DFT results

Compound; Symmetry; System; Functional; Lowest Γ-point phonon frequency excluding acoustic modes (imaginary reported as negative) [cm⁻¹]
BCLa₄Pd₂Zn₂; I4/mmm, #139; +1.2% uniaxial deformation along [100]; PET-MAD-S 1.6 (machine-learned potential); 26.59
dhcp Pd; P63/mmc; +0.8% uniaxial strain along [11-20]; HSE12s; 28.35